Computed values

We ran DFT-r2SCAN on the (112) surface of Zr4CuSi in P4/mcc and found that its E_surf is 1.9 J/m2.
We ran DFT-r2SCAN on KErZnO3 in Cmcm and found that its formation enthalpy is -2.5 eV per atom.
We ran DFT-r2SCAN on the (010) surface of monoclinic AgGeSiP₃ in Cc and found that its E_surf is 0.8 J/m2.
We ran band alignment in G0W0 (on r2SCAN's bands) on the (110) surface of tetragonal Ga₂GeTe in I-42d and found that its IP (G0W0) is 5.38 eV, its EA (G0W0) is 4.21 eV, its VBO for holes coming from CdTe (G₀W₀, most stable face) is -0.92 eV, its G0W0 limiting barrier height from CdTe is -0.92 eV and its conduction-band discontinuity ΔEC with respect to CdTe (one-shot GW, lowest-energy surface) is 0.27 eV.
When rhombohedral Hg₈Zn₇CrO₁₆ in R-3m is calculated with r2SCANh, the theoretical energy gap is 0.0 eV.
We ran DFT-r2SCAN on the (110) surface of tetragonal HfAu₂ in I4/mmm and found that its non-dissociative H₂O adsorption energy with the r2SCAN functional is -1.22 eV.
When orthorhombic LiLaAl in Imma is calculated with DFT-r2SCAN, the majority-minus-minority spin polarisation of the current is 15 %, the min. plasma freq. over all directions is 2.90 eV, the intraband plasma frequency maximised over crystal directions is 4.60 eV, the resistivity–mean free path product is 17.7 10⁻¹⁶ Ω m², the resistivity–mean free path product along the most favorable axis is 12.9 10⁻¹⁶ Ω m² and the (ρλ)_max (worst axis) is 24.3 10⁻¹⁶ Ω m².
When Sb3Te2 in R-3m is calculated with DFT-r2SCAN, the H adsorption energy (r2SCAN) is -0.023 eV, the r²SCAN adsorption energy of CO is -0.06 eV and the r2SCAN adsorption energy of H relative to that of CO is 0.04 eV.